First-principles data

compound; symmetry; case; measured; method; calculated band gap [eV]
BaMn₂C₂; I4/mmm; -; -; LDA; 0.00
Rh₃Si(101) surface; I4/mcm; film 8.6 angstroms in thickness; -; HSEsol; 0.00
MoTe₂; P6̄m2; -; MoTe2 (2H, P63/mmc): band gap 1.0 eV (bulk, indirect); revTPSS; 1.06
Y5AuCu4; P4/mmm; -; -; PBEsol; 0.00